Simulation summary

compound, system, method, remark, "Al 2p3/2 BE (vs. E_vac of the adsorbate-free surface, one-point calibration to experiment) [eV]"
OH-terminated amorphous Al2O3 (7.2 OH nm⁻²), "surface Al atom (bonded to 5 O, and to O of the adsorbate; 1.9 Å below the adsorbate-free surface's top heavy atom) beside intact adsorbed acetone, coverage 0.90 per nm²", r2SCAN ΔSCF on r2SCAN+rVV10 geometries, "one small patch, and a learned potential made the glass; the surface is metastable, as it has a lower form; its calibration, in a metal, may not carry over", 79.89